Simulation summary

* amorphous oxide with a metal composition of In:Ga:Zn = 1:1:4, O atom (neighbours Ga at 1.85 Å (which has 4 O), Zn at 1.91 Å (4 O), In at 2.11 Å (5 O)), defect-free, melt-quenched sample 5: r2SCAN (remark: not checked against measurements; a learned potential made the glass) O 1s binding energy shift without final-state effects, relative to the O average in the defect-free film -0.46 eV
* p(2×2)-reconstructed Ge(100) slab (initially adsorbate-free, tilted dimers) with F added at a surface density of 3.1 nm⁻², recoil ejection of GeF from the surface, entire GeF fragment knocked perpendicularly away from the surface, initially held by 3 Ge–Ge bonds with its Ge atom 1.67 Å lower than the highest atom, lateral cell area 1.28 nm², 0 K: r2SCAN (remark: Bader's method divides the host's own bonds unreliably) pre-kick Bader charge of the kicked Ge 0.63 e, mean Bader charge ⟨q_Ge⟩ of its bonding partners before the recoil 0.16 e
* β-ZrF4(100), reaction Zr(OH)3* + F* + H2O(g) → Zr(OH)4* + HF(g) at a top Zr atom (originally bonded to 6 F), 1.54 nm² cell: ωB97M-V//r2SCAN+rVV10 (remark: not checked against measurements) reaction energy ΔE for taking up the ligand 0.46 eV
* initially bare NiSi(010) surface (Pnma, shortest axis b) at an adsorbed S coverage of 7.1 nm⁻², 1.13 nm^2 surface supercell: r2SCAN+rVV10 (remark: a rebuilt layer, which a real surface needn't reach; from a provisional projection; the starting surface has a lower form) ⟨ICOHP⟩ before modification (intact back bonds to Ni and Si, surface Si receiving 2 added S) -2.12 eV, average ICOHP of intact back bonds to Ni and Si after modification, for surface Si bonded to 2 added S -1.81 eV
* cubic Cu [Fm-3m, #225], substitutional Al-Mo pair (both on Cu sites), cell with 108 lattice sites, actual separation 4.42 Å, nominal site separation 4.37 Å, 2 mutual host neighbours: RPBE on rescaled r2SCAN geometries (remark: the same calculation in r2SCAN missed its lab check on indium's pairs in Cu and Ag) binding energy of the complex (positive if association is favoured) 0.065 eV
* clean Co(0001), ordered monolayer of the thiol C6H5F9S (R-SH → RS* + ½ H2, R = 1H,1H,2H,2H-perfluorohexyl), grafting density 3.81 molecules/nm², 2 per simulation cell: rev-vdW-DF2 (remark: this kind of calculation missed its lab check) monolayer thickness (top atom of the uncoated surface to top atom of the molecules, excluding H) 10.0 Å
* amorphous InGaO_x (In/Ga = 1/1), In atom (with a share of the trapped electrons; neighbours O at 2.11, 2.12, 2.25 and 2.26 Å; nearest metal Ga at 2.67 Å; 3.15 Å from the defect) at interstitial H (charge -1; as a hydroxyl; nearest metals Ga at 2.3 Å, Ga at 2.5 Å, In at 2.5 Å, In at 3.2 Å and In at 3.2 Å): HSE06 ΔSCF on r2SCAN geometries (remark: not checked against measurements; a learned potential made the glass; metals trap two of the electrons, and in HSE06 such forms are almost never as stable as charge +1; includes a lasting rearrangement of the glass; without the cell's charged background, about 0.2 eV higher per unit of positive charge) indium 3d core-level binding energy minus its mean value in the film without defects -0.54 eV
* amorphous oxide with a metal composition of In:Ga:Zn = 5:1:6, H atom (of a hydroxyl; nearest O at 1.003 and 1.59 Å; its O has In at 2.14 Å (which has 5 O), In at 2.18 Å (6 O), In at 2.59 Å (6 O)) at interstitial H (charge -1; as a hydroxyl; nearest metals In at 2.6 Å, In at 2.6 Å, In at 2.6 Å, Ga at 2.7 Å and Zn at 2.9 Å): HSE06 on r2SCAN geometries (remark: such values missed their lab check, which had only other elements; a learned potential made the glass; it may ionize in a larger cell; metals trap two of the electrons, and in HSE06 such forms are almost never as stable as charge +1; includes a lasting rearrangement of the glass) ²H quadrupole coupling constant C_Q 0.183 MHz, asymmetry parameter η of the electric field gradient tensor 0.06
* freestanding 1LG, one impact of a neutral 5 eV Cl atom, incident along the normal, aimed at a point 0.1 Å from the highest C atom, on a line that passes 0.10 Å from C at the top and 1.36 Å from C at the top, slab at 0 K, depths below the host's highest atom, negative above it: r2SCAN molecular dynamics (remark: one trajectory, not a mean) projectile–nearest-atom separation at 104.2 fs 3.73 Å
* bare p(2×2)-reconstructed Si0.5Ge0.5(100) with buckled dimers, etch step (*Ge)(*GeF)(*Si)SiF → (*Ge)(*Si)SiF2 + *Ge (F moving from its neighbour; once the site has reacted with 1 F2), supercell cross-section 1.22 nm²: r2SCAN+rVV10 (remark: this method missed its lab check on barriers; one random arrangement of the alloy) activation energy 1.12 eV, backward barrier 1.02 eV
* alpha-Al2O3, Ge(Al)-C(O), charge +1, spin 1, about C1 symmetry, nucleus: Al with 5 O at 1.82 to 2.04 Å and 1 C at 2.11 Å, 2.11 Å from the atom with the most spin: r2SCAN on HSE06 geometries e²qQ/h of ²⁷Al -4.01 MHz, Voronoi atomic spin population ρ 0.035 electrons
* splitting of Si(OSiH3)(CH3)2–OSiH3 (a cluster mimicking low-k organosilica) at the Si–O bond by H2PO4⁻ under aqueous conditions, associative attack at 1 molar etchant, with 3 more water molecules included explicitly: PBE0-D3(BJ)/SMD//B3LYP-D4 (remark: this method missed its lab check) activation free energy at 25 °C (largest rise from the reactants or any earlier minimum) 83.7 kJ/mol, base-10 logarithm of the per-bond Eyring rate in s⁻¹ at 25 °C and an etchant concentration of 1 mol L⁻¹ -1.9
* amorphous InGaZnO4, nearest metal to an H on metal at an O vacancy holding one H (charge -1; with two electrons trapped on metals): LAK on r2SCAN geometries (remark: such values missed their lab check; a learned potential made the glass; most sites may ionize in a larger cell; some sites aren't minima in HSE06; some sites include a lasting rearrangement of the glass; most sites are probably less stable than at charge +1) average magnitude of C_Q(⁷¹Ga) over 24 such Ga sites 20.5 MHz, ⁷¹Ga nuclear quadrupole coupling constant C_Q (smallest absolute value, 24 sites with Ga in that position) 7.9 MHz, absolute ⁷¹Ga C_Q (highest of 24 sites where that metal is Ga) 36.4 MHz, 1σ scatter in the magnitude of C_Q(⁷¹Ga) over 24 sites occupied by Ga 7.9 MHz, ⁷¹Ga mean absolute C_Q over 13 sites bonded to 3 O and 1 H 20.9 MHz, ⁷¹Ga mean absolute C_Q over 10 sites bonded to 4 O and 1 H 20.0 MHz
* amorphous GaZnO_x (Ga/Zn = 1/2), O atom (bonded to 3 Ga; 3.33 Å from the defect) at an O vacancy holding one H (charge +1; as H on metal; the missing O was bonded to 1 Ga and 3 Zn; nearest metals Zn at 1.8 Å, Zn at 1.9 Å, Zn at 2.8 Å, Ga at 3.0 Å and Zn at 3.2 Å): r2SCAN (remark: not checked against measurements; a learned potential made the glass; includes a lasting rearrangement of the glass; without the cell's charged background, about 0.2 eV higher per unit of positive charge; with the core hole its sign may differ) O 1s binding energy shift without final-state effects, relative to the O average in the defect-free film 1.00 eV, O 1s binding energy shift in the initial-state approximation, relative to the same atom without the defect 0.09 eV
* HfO2:Si,Ce (3.12 and 3.12 cat%, respectively) in the monoclinic P21/c phase, fully relaxed, single Hf30SiCeO64 SQS: HSE06 on r2SCAN+rVV10 geometries (remark: not checked against measurements) E_HOMO − E_HOMO(polar Pca2_1 phase), anion-aligned 0.01 eV, CBM position referenced to the CBM of the polar Pca21 phase, using anion alignment 0.14 eV
* amorphous oxide with a metal composition of In:Ga:Zn = 4:1:1, Ga atom (neighbours O at 1.86, 1.88 and 1.94 Å; H at 1.55 Å; nearest metal In at 3.01 Å; 1.55 Å from the defect) at an O vacancy holding one H (charge -1; as H on metal; the missing O was bonded to 1 In and 2 Ga; nearest metals Ga at 1.6 Å, In at 1.7 Å, Ga at 2.1 Å, In at 3.5 Å and In at 3.6 Å): LAK on r2SCAN geometries (remark: such values missed their lab check; a learned potential made the glass; it may ionize in a larger cell; metals trap two of the electrons, and in HSE06 such forms are almost never as stable as charge +1) ⁷¹Ga quadrupole coupling constant (C_Q) -29.9 MHz, asymmetry parameter η of the electric field gradient tensor 0.83